Task: estimate the rev-vdW-DF2 result for SiMe2Cl2 adsorbed on bare NiSi(010), in the setting Pnma, whose b is the shortest axis (coverage 0.89 per nm², intact) (remark: may include a relaxation of the slab itself; the thin slab distorts; the surface is metastable, as it has a lower form; at best metastable, as a reacted form is lower in r2SCAN+rVV10).
Answer: shortest bond from adsorbate Cl to surface Ni 2.55 Å

Q: What does rev-vdW-DF2 give for SiHCl<sub>3</sub> on Ni-terminated δ-Ni<sub>2</sub>Si(100), axes b < a < c (remark: some starts fell apart, so it may be short-lived)?
A: The shortest bond from adsorbate Cl to surface Ni is 2.27 Å, the shortest bond from adsorbate Si to surface Ni is 2.19 Å, the shortest bond from adsorbate H to surface Ni is 1.50 Å, the longest Cl-Si bond length within the adsorbate is 2.21 Å and the Si-H bond length within the adsorbate is 1.90 Å.

Task: estimate the RPBE result for atomic Cl adsorbed on bare Ni(100) (coverage 1.04 per nm²).
Answer: shortest bond from adsorbate Cl to surface Ni 2.41 Å